Simulation summary

Compound & Space group & System & Method & Remark & Activation energy of diffusion at a fixed vacancy concentration [eV] \\
\hline
nickel monoaluminide & Pm$\bar{3}$m, no. 221 & vacancy-assisted Mg migration, substitutional on the Al site, paired with V_Al & optB86b-vdW on r²SCAN geometries & the same calculation in r2SCAN missed its lab check; an upper bound & 1.77 \\
tantalum diboride & P6/mmm, no. 191 & vacancy-assisted Cu migration, substitutional on the Ta site, paired with V_Ta & DFT (r2SCAN) & this method missed its lab check; the ideal crystal is unstable in this method & 5.18 \\